Relaxed structures from a DFT study of a Ge vacancy near the interface of SiO2 on Si0.5Ge0.5(001) strained to Si

They can include metastable forms and reference structures, such as a clean host or a free molecule. Learned potentials proposed many of the starting structures, and made any amorphous part.

A periodic cell (Ge43H6O69Si89), relaxed in r2SCAN:
207
Lattice="10.8886 0 0 0 10.8886 0 0.5626 0.159 30.5215" pbc="T T T"
O 2.867 8.146 0.177
O 8.378 2.654 0.291
Si 1.693 7.073 0.631
Si 4.402 4.149 0.668
Si 3.936 9.312 0.665
Si 1.316 1.248 0.759
Si 7.283 1.532 0.813
Si 7.511 7.358 0.804
Si 9.146 9.126 0.81
Si 9.453 3.759 0.889
Si 2.791 5.384 1.918
Si 8.332 5.496 2.03
Ge 0.14 8.227 2.006
Ge 5.624 8.225 1.993
Si 2.805 10.87 2.042
Ge 5.728 2.805 2.09
Si 8.281 10.837 2.208
Ge 0.08 2.588 2.264
Ge 4.216 1.39 3.381
Si 1.505 4.078 3.446
Ge 4.195 6.762 3.355
Si 7.043 4.161 3.509
Ge 9.716 6.79 3.48
Si 6.886 9.54 3.545
Si 1.477 9.552 3.472
Ge 9.604 1.266 3.71
Si 2.874 2.754 4.814
Si 2.852 8.175 4.785
Ge 0.162 5.41 4.933
Ge 5.571 5.428 4.857
Si 8.313 8.169 4.877
Ge 5.533 10.907 4.896
Si 8.335 2.853 4.994
Ge 0.129 10.722 5.046
Ge 1.513 1.391 6.246
Si 4.215 4.062 6.23
Si 4.121 9.538 6.216
Ge 6.98 1.382 6.274
Ge 1.539 6.846 6.301
Ge 6.969 6.806 6.295
Si 9.643 9.336 6.443
Si 9.619 4.246 6.454
Si 2.905 5.413 7.622
Ge 5.526 8.23 7.609
Si 2.814 10.863 7.637
Ge 5.596 2.767 7.665
Ge 11.019 2.772 7.682
Si 8.306 10.834 7.667
Si 8.301 5.678 7.959
Ge 10.97 7.903 8.009
Ge 4.178 1.36 8.997
Si 1.551 4.114 9.01
Si 1.517 9.507 9.04
Si 6.951 9.49 9.014
Ge 9.632 1.347 9.074
Si 6.962 4.115 9.067
Ge 4.2 6.811 9.062
Si 8.333 7.87 10.085
Ge 11.007 5.66 10.17
Si 2.856 2.74 10.444
Si 8.308 2.785 10.45
Ge 5.579 10.889 10.435
Ge 5.556 5.387 10.48
Si 2.887 8.241 10.456
Ge 11.01 10.802 10.456
Si 9.555 9.31 11.622
Si 9.69 4.218 11.706
Ge 1.535 1.339 11.82
Ge 6.943 1.398 11.846
Ge 1.545 6.788 11.782
Ge 7.017 6.798 11.783
Si 4.196 9.594 11.847
Si 4.192 4.042 11.86
Ge 11.068 2.811 13.14
Ge 10.947 8.109 13.145
Si 8.246 10.719 13.054
Si 2.894 5.404 13.22
Si 8.346 5.421 13.219
Ge 5.62 8.248 13.151
Ge 5.562 2.771 13.347
Si 2.86 10.897 13.3
Ge 9.621 1.247 14.352
Si 1.449 9.439 14.5
Si 1.578 4.08 14.616
Ge 4.283 6.846 14.565
Si 6.944 9.532 14.628
Si 7.031 4.14 14.679
Ge 9.64 6.775 14.71
Ge 4.168 1.387 14.802
Si 10.928 10.742 15.78
Si 8.379 2.618 15.858
Si 2.803 8.159 15.908
Ge 11.114 5.382 16.058
Ge 5.826 5.698 16.072
Si 8.267 8.217 16.05
Ge 5.623 10.868 16.137
Si 3.012 2.99 16.187
O 1.065 0.876 16.546
Si 10.057 3.584 17.17
Si 4.24 4.593 17.317
Si 1.834 6.57 17.346
Si 3.976 9.582 17.318
Si 9.441 9.752 17.306
Si 7.326 1.163 17.361
Si 0.788 1.998 17.684
O 2.281 2.654 17.673
Ge 6.94 7.178 17.751
O 3.08 5.633 17.862
O 8.419 10.927 17.866
H 3.065 10.554 17.987
H 9.565 3.959 18.507
O 5.027 3.978 18.605
O 10.038 8.975 18.629
O 6.84 2.032 18.655
O 1.129 7.203 18.672
Si 5.331 8.547 18.872
O 11.21 1.222 19.025
Si 6.341 3.408 19.349
O 7.556 4.489 19.412
O 9.606 6.432 19.429
Si 10.658 7.68 19.395
Si 8.026 6.041 19.64
O 5.926 9.851 19.704
O 4.768 7.522 20.036
Si 10.94 1.25 20.616
O 5.878 3.086 20.848
O 11.068 8.15 20.888
O 9.353 1.2 20.996
O 0.701 2.615 21.155
O 7.779 6.338 21.235
Si 5.65 10.411 21.206
O 0.717 10.785 21.227
O 4.653 0.789 21.278
O 3.289 2.992 21.493
Si 4.59 7.667 21.646
Si 4.74 2.347 21.718
O 7.054 10.908 21.809
O 1.613 4.975 21.911
Si 10.946 9.441 21.854
O 3.068 7.27 22.016
O 4.962 9.199 22.044
Si 8.608 0.255 22.098
Si 1.812 3.355 22.055
O 9.361 9.71 22.093
O 5.556 6.677 22.474
Si 7.055 6.114 22.677
Si 2.348 6.078 22.84
O 7.019 4.551 23.127
O 5.237 2.536 23.25
O 0.782 9.158 23.259
O 8.747 0.932 23.552
O 1.559 2.815 23.555
O 3.482 5.247 23.642
O 1.344 6.699 23.937
O 7.754 6.95 23.879
Si 6.232 3.502 24.092
H 2.01 3.218 24.304
Si 0.68 8.078 24.454
O 10.041 7.772 24.804
O 7.231 2.558 24.939
Si 8.112 1.201 25.005
O 5.372 4.363 25.163
Si 3.946 5.113 25.175
Si 8.605 7.22 25.232
O 7.205 10.806 25.452
O 2.788 4.191 25.849
O 1.411 8.654 25.756
O 4.067 6.568 25.852
O 9.349 1.445 26.019
O 8.76 5.824 26.057
O 7.949 8.359 26.19
O 5.436 8.845 26.243
Si 6.888 9.559 26.449
H 2.837 10.625 26.445
O 0.79 2.677 26.684
Si 4.552 7.666 26.943
Si 2.148 9.438 26.962
Si 2.067 3.553 27.149
Si 10.179 2.231 27.155
O 9.382 3.607 27.507
Si 8.993 5.187 27.53
O 3.247 8.39 27.578
O 3.15 2.609 27.889
O 5.303 4.167 27.95
O 5.426 6.85 28.048
O 6.934 10.172 27.956
O 1.648 4.764 28.123
O 1.056 9.91 28.066
O 5.428 1.463 28.298
O 10.205 6.011 28.256
O 10.358 1.179 28.381
O 7.62 5.358 28.362
Si 4.604 2.828 28.561
Si 6.035 5.462 28.627
Si 6.184 0.227 29.04
Si 0.608 5.508 29.108
Si 11.034 10.768 29.094
O 1.422 6.707 29.828
O 9.921 9.788 29.76
H 7.778 7.293 29.891
O 5.107 10.21 29.852
O 7.269 0.885 30.035
O 4.466 3.13 30.148
O 10.955 4.432 30.179
O 5.758 5.4 30.233
O 1.028 0.358 30.355
H 2.452 2.384 30.357

A periodic cell (Ge43H6O69Si89), relaxed in r2SCAN:
207
Lattice="10.8886 0 0 0 10.8886 0 0.5626 0.159 30.5215" pbc="T T T"
O 2.853 8.158 0.133
O 8.369 2.673 0.246
Si 4.409 4.146 0.633
Si 1.693 7.078 0.599
Si 3.924 9.317 0.627
Si 1.314 1.225 0.716
Si 7.283 1.544 0.768
Si 9.446 3.77 0.849
Si 7.49 7.354 0.772
Si 9.133 9.112 0.763
Si 2.82 5.389 1.877
Ge 5.596 8.227 1.946
Si 8.312 5.493 1.995
Ge 0.136 8.228 1.966
Si 2.809 10.872 2.017
Ge 5.718 2.794 2.059
Si 8.275 10.836 2.135
Ge 0.09 2.59 2.193
Ge 4.203 6.764 3.343
Ge 4.216 1.385 3.372
Si 1.555 4.042 3.365
Ge 9.712 6.787 3.424
Si 1.486 9.545 3.44
Si 7.026 4.154 3.477
Si 6.839 9.578 3.463
Ge 9.611 1.25 3.615
Si 8.269 8.218 4.737
Si 2.892 2.749 4.815
Ge 0.207 5.364 4.791
Si 2.85 8.169 4.775
Si 8.316 2.783 4.892
Ge 5.58 5.428 4.859
Ge 5.516 10.905 4.899
Ge 0.148 10.766 4.975
Si 9.699 4.114 6.244
Ge 1.499 6.802 6.222
Ge 7.022 6.848 6.221
Si 4.14 9.505 6.243
Ge 1.546 1.364 6.255
Ge 6.952 1.405 6.275
Si 4.196 4.093 6.257
Si 9.556 9.437 6.267
Si 2.84 5.436 7.647
Si 8.647 5.731 7.605
Ge 5.593 8.205 7.641
Ge 0.154 2.762 7.669
Ge 5.653 2.861 7.691
Ge 10.629 7.784 7.652
Si 2.756 10.766 7.669
Si 8.286 10.852 7.652
Ge 4.173 1.368 8.997
Si 7.171 4.283 9.019
Si 1.314 9.327 9.009
Ge 9.632 1.354 9.062
Si 1.435 4.194 9.065
Ge 4.198 6.809 9.058
Si 7.048 9.445 9.068
Si 2.843 2.791 10.448
Ge 5.649 5.443 10.45
Ge 10.808 5.625 10.408
Si 8.488 8.004 10.404
Si 2.801 8.183 10.437
Ge 5.583 10.868 10.442
Si 8.331 2.808 10.454
Ge 11 10.802 10.454
Ge 1.553 1.339 11.818
Ge 6.923 1.429 11.838
Si 4.241 4.086 11.836
Ge 1.504 6.759 11.848
Si 9.59 9.468 11.831
Si 4.147 9.568 11.817
Si 9.676 4.116 11.875
Ge 7.035 6.827 11.873
Ge 11.081 2.733 13.238
Si 2.92 5.407 13.245
Ge 10.976 8.136 13.233
Ge 5.577 8.263 13.183
Si 8.21 10.826 13.163
Si 8.33 5.407 13.31
Si 2.865 10.893 13.308
Ge 5.561 2.801 13.361
Ge 9.606 1.264 14.488
Si 1.604 4.067 14.639
Ge 4.271 6.856 14.613
Si 1.472 9.459 14.567
Si 6.904 9.557 14.659
Ge 4.173 1.399 14.809
Si 7.011 4.146 14.755
Ge 9.642 6.787 14.757
Si 10.936 10.736 15.854
Si 8.379 2.664 15.968
Si 2.814 8.175 15.969
Ge 11.138 5.388 16.074
Ge 5.814 5.72 16.122
Si 8.261 8.247 16.072
Si 3.027 2.995 16.219
Ge 5.614 10.898 16.179
O 1.077 0.903 16.568
Si 10.085 3.621 17.242
Si 7.32 1.173 17.422
Si 4.236 4.605 17.359
Si 1.836 6.58 17.385
Si 3.984 9.605 17.368
Si 9.439 9.761 17.361
Si 0.806 2.013 17.717
O 2.305 2.655 17.711
Ge 6.949 7.191 17.775
O 3.069 5.633 17.912
O 8.412 10.932 17.916
H 3.062 10.556 18.052
O 5.022 3.974 18.639
H 9.661 4.022 18.595
O 6.819 2.014 18.729
O 1.115 7.208 18.703
O 10.003 8.963 18.684
Si 5.349 8.559 18.899
O 11.218 1.208 19.039
Si 6.333 3.41 19.388
O 7.556 4.485 19.421
Si 10.647 7.673 19.436
O 9.606 6.418 19.467
Si 8.023 6.037 19.654
O 5.953 9.853 19.738
O 4.776 7.531 20.053
Si 10.938 1.244 20.627
O 5.869 3.117 20.893
O 11.063 8.143 20.927
O 9.349 1.189 20.999
O 0.69 2.615 21.159
O 7.758 6.337 21.244
Si 5.657 10.416 21.235
O 0.719 10.785 21.246
O 4.665 0.798 21.292
O 3.278 2.981 21.516
Si 4.734 2.352 21.745
Si 4.585 7.676 21.661
O 1.61 4.978 21.895
Si 10.951 9.444 21.881
O 7.056 10.906 21.853
O 3.059 7.28 22.016
Si 8.613 0.26 22.118
Si 1.799 3.359 22.06
O 4.954 9.207 22.065
O 9.37 9.717 22.132
O 5.542 6.681 22.492
Si 7.04 6.115 22.687
Si 2.343 6.078 22.828
O 7.015 4.554 23.142
O 5.228 2.534 23.279
O 0.802 9.165 23.28
O 8.762 0.963 23.558
O 1.528 2.837 23.562
O 3.482 5.247 23.625
O 1.339 6.688 23.931
O 7.741 6.963 23.878
Si 6.229 3.506 24.108
H 1.989 3.237 24.307
Si 0.684 8.067 24.456
O 10.039 7.771 24.785
Si 8.111 1.208 25.009
O 7.229 2.565 24.958
O 5.366 4.376 25.169
Si 3.938 5.119 25.159
Si 8.606 7.222 25.221
O 7.206 10.803 25.43
O 2.775 4.194 25.822
O 4.049 6.575 25.839
O 1.409 8.616 25.772
O 9.34 1.434 26.035
O 8.762 5.818 26.031
O 7.96 8.359 26.188
O 5.444 8.836 26.211
Si 6.891 9.555 26.427
H 2.83 10.615 26.396
O 0.788 2.672 26.666
Si 4.556 7.668 26.923
Si 2.156 9.435 26.945
Si 2.062 3.554 27.122
Si 10.182 2.23 27.153
O 9.392 3.61 27.498
Si 9 5.189 27.506
O 3.267 8.406 27.572
O 3.148 2.613 27.857
O 5.306 4.169 27.923
O 6.926 10.172 27.932
O 5.433 6.849 28.023
O 1.071 9.921 28.048
O 1.646 4.768 28.093
O 10.208 6.027 28.221
O 5.42 1.466 28.257
O 7.627 5.359 28.335
O 10.373 1.186 28.386
Si 4.6 2.832 28.529
Si 6.043 5.46 28.599
Si 6.175 0.235 29.005
Si 0.608 5.519 29.073
Si 11.031 10.755 29.077
O 9.908 9.763 29.708
O 1.427 6.712 29.794
O 5.098 10.225 29.822
H 7.752 7.293 29.861
O 7.261 0.905 29.99
O 4.455 3.134 30.115
O 10.947 4.451 30.145
O 5.778 5.391 30.204
H 2.451 2.315 30.267
O 1.003 0.307 30.366

A periodic cell (Ge43H6O69Si89, charge +1, net moment 1 μB), relaxed in r2SCAN:
207
Lattice="10.8886 0 0 0 10.8886 0 0.5626 0.159 30.5215" pbc="T T T"
O 2.847 8.123 0.165
O 8.366 2.63 0.28
Si 4.375 4.124 0.639
Si 1.675 7.049 0.609
Si 3.916 9.286 0.65
Si 1.288 1.196 0.74
Si 7.266 1.506 0.78
Si 7.461 7.314 0.783
Si 9.108 9.07 0.756
Si 9.442 3.734 0.866
Si 2.78 5.362 1.899
Si 8.301 5.462 2.002
Ge 0.11 8.198 1.975
Ge 5.585 8.194 1.991
Si 2.782 10.832 2.037
Ge 5.695 2.767 2.054
Si 8.255 10.78 2.146
Ge 0.08 2.569 2.237
Ge 4.194 1.359 3.365
Si 1.511 4.051 3.42
Ge 4.145 6.737 3.366
Ge 9.691 6.761 3.443
Si 7.007 4.126 3.467
Si 1.454 9.506 3.461
Si 6.856 9.521 3.514
Ge 9.591 1.188 3.621
Si 2.868 2.729 4.807
Ge 5.553 5.402 4.836
Si 2.791 8.136 4.829
Si 8.293 8.159 4.825
Si 8.295 2.738 4.87
Ge 0.149 5.375 4.877
Ge 5.499 10.87 4.886
Ge 0.124 10.71 5.013
Ge 1.529 1.34 6.237
Ge 6.928 1.38 6.245
Si 4.182 4.069 6.227
Ge 6.97 6.793 6.242
Si 4.123 9.484 6.234
Si 9.644 4.052 6.267
Ge 1.424 6.8 6.354
Si 9.576 9.377 6.386
Si 2.875 5.42 7.643
Si 8.323 5.411 7.638
Ge 5.571 8.198 7.631
Si 2.795 10.801 7.648
Si 8.282 10.88 7.641
Ge 0.153 2.729 7.658
Ge 5.568 2.771 7.66
Ge 10.774 7.963 8.027
Ge 4.158 1.343 8.993
Si 1.531 4.1 9.01
Si 6.994 4.103 9.045
Si 6.975 9.531 9.013
Ge 9.638 1.35 9.069
Ge 4.2 6.813 9.064
Si 1.457 9.477 9.079
Ge 10.994 5.571 10.275
Si 8.474 8.176 10.257
Ge 5.58 10.906 10.45
Si 2.892 2.773 10.456
Si 8.32 2.779 10.454
Ge 5.633 5.439 10.452
Si 2.876 8.228 10.464
Ge 11.055 10.88 10.487
Si 4.25 4.098 11.845
Si 9.687 4.172 11.772
Ge 1.534 6.794 11.807
Ge 7.12 6.839 11.755
Si 9.636 9.495 11.788
Si 4.202 9.591 11.844
Ge 1.591 1.385 11.853
Ge 6.939 1.427 11.86
Ge 5.669 8.27 13.138
Ge 11.102 2.814 13.197
Si 2.929 5.428 13.228
Si 8.378 5.448 13.25
Ge 10.988 8.142 13.202
Si 8.246 10.826 13.151
Si 2.897 10.912 13.319
Ge 5.578 2.814 13.364
Ge 9.639 1.31 14.44
Si 1.491 9.469 14.54
Si 1.617 4.108 14.636
Ge 4.324 6.873 14.566
Si 7.049 4.178 14.708
Ge 9.667 6.802 14.742
Si 6.956 9.556 14.654
Ge 4.196 1.414 14.816
Si 10.958 10.768 15.818
Si 8.403 2.688 15.93
Si 2.853 8.186 15.926
Ge 11.152 5.41 16.077
Ge 5.846 5.734 16.091
Si 8.287 8.245 16.075
Si 3.04 3.011 16.213
Ge 5.644 10.9 16.161
O 1.099 0.914 16.558
Si 10.103 3.631 17.226
Si 4.265 4.622 17.337
Si 4.006 9.611 17.345
Si 9.465 9.78 17.338
Si 7.345 1.194 17.394
Si 1.866 6.603 17.365
Si 0.821 2.02 17.715
O 2.316 2.676 17.698
Ge 6.968 7.197 17.774
O 3.103 5.658 17.88
O 8.441 10.957 17.88
H 3.078 10.572 18.003
O 5.059 4.003 18.612
H 9.657 4.027 18.572
O 6.844 2.038 18.693
O 1.148 7.24 18.676
O 10.051 8.997 18.654
Si 5.359 8.568 18.893
O 11.228 1.217 19.032
Si 6.361 3.427 19.374
O 7.588 4.497 19.41
O 9.628 6.454 19.443
Si 10.68 7.703 19.419
Si 8.054 6.046 19.66
O 5.96 9.869 19.715
O 4.786 7.54 20.041
Si 10.951 1.262 20.627
O 5.883 3.124 20.868
O 11.094 8.168 20.907
O 9.363 1.213 21.001
O 0.708 2.64 21.134
O 7.793 6.332 21.248
Si 5.664 10.434 21.215
O 0.73 10.805 21.25
O 4.666 0.812 21.259
O 3.292 3.008 21.491
Si 4.742 2.364 21.723
Si 4.602 7.687 21.654
O 7.062 10.934 21.822
O 1.62 4.998 21.898
Si 10.957 9.459 21.875
Si 1.814 3.377 22.046
O 3.079 7.288 22.015
O 4.971 9.221 22.045
Si 8.62 0.269 22.106
O 9.369 9.722 22.09
O 5.568 6.694 22.475
Si 7.059 6.116 22.689
Si 2.359 6.093 22.834
O 7.013 4.556 23.143
O 5.234 2.535 23.257
O 0.779 9.173 23.286
O 1.545 2.832 23.54
O 8.763 0.937 23.562
O 3.493 5.251 23.628
O 1.364 6.711 23.939
O 7.762 6.956 23.883
Si 6.228 3.5 24.103
H 1.996 3.226 24.294
Si 0.687 8.079 24.468
O 10.053 7.751 24.819
O 7.227 2.551 24.945
Si 8.101 1.19 25.007
O 5.359 4.353 25.173
Si 3.933 5.102 25.166
Si 8.611 7.211 25.237
O 7.188 10.791 25.433
O 2.763 4.176 25.821
O 1.41 8.65 25.778
O 4.04 6.55 25.86
O 9.323 1.412 26.042
O 8.745 5.808 26.056
O 7.957 8.353 26.194
O 5.435 8.812 26.216
Si 6.879 9.54 26.427
H 2.845 10.625 26.448
O 0.769 2.652 26.665
Si 4.547 7.649 26.935
Si 2.161 9.438 26.97
Si 2.045 3.533 27.117
Si 10.165 2.209 27.157
O 9.376 3.588 27.512
Si 8.979 5.166 27.524
O 3.26 8.391 27.587
O 3.128 2.59 27.857
O 5.287 4.145 27.94
O 6.905 10.153 27.938
O 5.422 6.832 28.04
O 1.628 4.741 28.099
O 1.084 9.913 28.09
O 5.394 1.442 28.291
O 10.184 5.996 28.256
O 10.358 1.165 28.393
O 7.607 5.328 28.361
Si 4.573 2.81 28.539
Si 6.022 5.439 28.612
Si 6.16 0.207 29.017
Si 0.594 5.485 29.086
Si 11.01 10.737 29.092
O 9.888 9.727 29.709
O 1.413 6.68 29.809
H 7.702 7.254 29.878
O 5.098 10.193 29.853
O 7.256 0.871 30.001
O 4.408 3.12 30.126
O 10.95 4.412 30.169
O 5.743 5.372 30.221
H 2.436 2.268 30.283
O 0.932 0.298 30.418

A periodic cell (Ge43H6O69Si89, charge +2), relaxed in r2SCAN:
207
Lattice="10.8886 0 0 0 10.8886 0 0.5626 0.159 30.5215" pbc="T T T"
O 2.862 8.142 0.158
O 8.382 2.647 0.277
Si 4.403 4.134 0.624
Si 1.699 7.061 0.597
Si 3.932 9.305 0.628
Si 1.309 1.213 0.721
Si 9.133 9.091 0.744
Si 7.286 1.521 0.772
Si 7.492 7.334 0.758
Si 9.458 3.751 0.854
Si 2.818 5.375 1.896
Si 8.318 5.482 1.993
Ge 0.132 8.212 1.961
Ge 5.615 8.214 1.953
Si 2.807 10.853 2.022
Ge 5.719 2.784 2.054
Si 8.28 10.8 2.143
Ge 0.107 2.586 2.222
Ge 4.202 6.763 3.346
Ge 4.211 1.38 3.359
Si 1.537 4.064 3.404
Ge 9.71 6.779 3.426
Si 1.476 9.523 3.436
Si 7.033 4.148 3.466
Si 6.859 9.543 3.49
Ge 9.607 1.232 3.611
Si 2.889 2.745 4.804
Ge 0.176 5.39 4.845
Si 2.848 8.162 4.781
Si 8.295 8.18 4.784
Si 8.311 2.768 4.884
Ge 5.586 5.41 4.854
Ge 5.517 10.892 4.877
Ge 0.157 10.741 4.984
Ge 1.547 1.356 6.234
Ge 6.938 1.403 6.249
Si 4.192 4.091 6.238
Si 4.139 9.505 6.223
Si 9.693 4.087 6.276
Ge 1.49 6.813 6.277
Ge 7.008 6.838 6.261
Si 9.545 9.447 6.311
Si 2.864 5.428 7.643
Ge 5.561 8.208 7.636
Si 2.812 10.817 7.644
Si 8.271 10.889 7.647
Ge 0.162 2.724 7.661
Ge 5.589 2.802 7.659
Si 8.374 5.448 7.655
Ge 10.86 8.055 7.776
Ge 4.171 1.365 9.001
Si 1.516 4.106 9.02
Si 6.958 9.534 9.023
Ge 9.627 1.357 9.067
Si 7.019 4.138 9.074
Ge 4.191 6.813 9.061
Si 1.45 9.479 9.063
Ge 10.926 5.493 10.315
Si 8.353 8.167 10.351
Si 2.872 2.765 10.463
Si 8.303 2.763 10.472
Ge 5.602 5.434 10.466
Si 2.841 8.209 10.455
Ge 5.554 10.899 10.463
Ge 11.022 10.859 10.475
Ge 1.567 1.362 11.847
Si 9.651 4.125 11.826
Ge 1.485 6.785 11.796
Ge 7.052 6.811 11.822
Si 9.617 9.48 11.799
Si 4.168 9.575 11.844
Ge 6.911 1.414 11.871
Si 4.224 4.083 11.856
Ge 11.084 2.773 13.223
Si 2.891 5.418 13.224
Ge 10.956 8.122 13.214
Ge 5.611 8.264 13.174
Si 8.216 10.81 13.159
Si 8.346 5.425 13.285
Si 2.868 10.896 13.323
Ge 5.554 2.802 13.376
Ge 9.611 1.28 14.459
Si 1.468 9.448 14.548
Si 1.596 4.093 14.642
Ge 4.28 6.853 14.588
Si 7.019 4.157 14.736
Si 6.929 9.544 14.667
Ge 4.173 1.396 14.82
Ge 9.643 6.785 14.762
Si 10.936 10.744 15.832
Si 8.382 2.667 15.945
Si 2.822 8.171 15.946
Ge 11.13 5.389 16.089
Ge 5.819 5.723 16.107
Si 8.263 8.232 16.085
Si 3.025 2.997 16.218
Ge 5.617 10.886 16.174
O 1.08 0.903 16.547
Si 10.085 3.609 17.238
Si 7.321 1.177 17.41
Si 4.243 4.605 17.358
Si 1.84 6.585 17.383
Si 3.979 9.599 17.358
Si 9.443 9.762 17.359
Si 0.806 1.997 17.719
O 2.3 2.656 17.697
Ge 6.948 7.19 17.785
O 3.075 5.637 17.891
O 8.417 10.938 17.888
H 3.05 10.566 18.006
O 5.036 3.983 18.627
H 9.634 4.005 18.582
O 6.822 2.026 18.702
O 1.125 7.228 18.688
O 10.024 8.978 18.67
Si 5.34 8.563 18.907
O 11.214 1.186 19.025
Si 6.342 3.414 19.391
O 7.566 4.488 19.405
O 9.611 6.434 19.442
Si 10.658 7.686 19.439
Si 8.039 6.032 19.668
O 5.938 9.867 19.718
O 4.776 7.526 20.046
Si 10.951 1.241 20.627
O 5.879 3.112 20.885
O 11.073 8.151 20.923
O 9.364 1.193 20.998
O 0.715 2.621 21.116
O 7.777 6.33 21.248
Si 5.661 10.421 21.23
O 0.735 10.785 21.244
O 4.668 0.801 21.286
O 3.292 2.996 21.507
Si 4.739 2.354 21.747
Si 4.59 7.671 21.663
O 7.069 10.905 21.823
O 1.612 4.983 21.894
Si 10.964 9.448 21.89
Si 1.806 3.363 22.046
O 3.066 7.275 22.014
Si 8.622 0.261 22.116
O 4.967 9.203 22.051
O 9.381 9.72 22.128
O 5.556 6.675 22.48
Si 7.05 6.107 22.695
Si 2.349 6.076 22.834
O 7.023 4.545 23.139
O 5.237 2.531 23.277
O 0.812 9.162 23.287
O 1.522 2.821 23.538
O 8.755 0.96 23.557
O 3.488 5.239 23.624
O 1.357 6.691 23.943
O 7.747 6.952 23.887
Si 6.237 3.501 24.112
H 1.983 3.207 24.29
Si 0.691 8.066 24.465
O 10.046 7.761 24.786
Si 8.11 1.201 25.01
O 7.233 2.561 24.966
O 5.374 4.373 25.172
Si 3.943 5.111 25.159
Si 8.615 7.215 25.227
O 7.206 10.797 25.437
O 2.786 4.18 25.826
O 4.051 6.565 25.843
O 1.399 8.621 25.79
O 9.34 1.422 26.039
O 8.769 5.814 26.049
O 7.968 8.351 26.194
O 5.448 8.827 26.217
Si 6.896 9.544 26.424
H 2.841 10.614 26.405
O 0.791 2.655 26.662
Si 4.558 7.659 26.922
Si 2.167 9.433 26.953
Si 10.184 2.22 27.148
Si 2.065 3.536 27.116
O 9.4 3.6 27.514
Si 8.998 5.176 27.516
O 3.273 8.399 27.581
O 3.145 2.594 27.867
O 5.302 4.156 27.937
O 6.933 10.155 27.939
O 5.434 6.841 28.031
O 1.646 4.743 28.1
O 1.105 9.924 28.084
O 5.428 1.456 28.276
O 10.201 6.008 28.258
O 10.377 1.182 28.393
O 7.627 5.339 28.356
Si 4.597 2.817 28.529
Si 6.041 5.452 28.597
Si 6.184 0.218 29.002
Si 0.614 5.495 29.075
Si 11.034 10.753 29.078
O 9.91 9.748 29.704
O 1.439 6.685 29.807
O 5.109 10.214 29.838
H 7.741 7.265 29.853
O 7.268 0.876 30.008
O 4.448 3.116 30.126
O 10.974 4.431 30.173
O 5.766 5.386 30.213
H 2.457 2.293 30.271
O 0.959 0.308 30.41
